First-principles data

CH4/W2N(001) (clean surface, tetragonal β-Mo2N-type phase), associative (non-dissociative) adsorption at 0.68 nm⁻² by r2SCAN+rVV10 (remark: this method missed its lab check; the surface is metastable, as it has a lower form) => E_ad (negative values indicate attraction to the surface) -0.28 eV